Simulation summary

With r2SCAN+rVV10, we obtain for the band of the O-H stretch of hydrogen-bonded OH bonded to Hf and Si (one mode per cell) at the reacting site before the step O-HfCl3* + tBuOH → O-HfCl2(OtBu)* + HCl (earlier: HfCl4 binds at O-H and loses Cl as HCl) on α-cristobalite SiO2(101) with 4.9 single silanols per nm² (1.6 nm² cell) (remark: not checked against measurements) an absolute IR intensity A per cell (E-field perpendicular to the surface) of 0.4 km/mol.